Calculated properties

compound	symmetry	method	m_h (∥ ab) [m0]	hole effective mass along the c axis [m0]
CeVI6	P-31m	r2SCAN+U+rVV10	4.7	5.6